DFT results

Task: estimate the optB88-vdW result for a sheet of W2Mo2STe7 (Pm) (2 layers) (remark: doubtful).
Answer: work function 4.51 eV

Task: estimate the r²SCAN+D3(BJ)-ATM result for a 2D form of TiSnS2Te2 (remark: doubtful).
Answer: work function 5.54 eV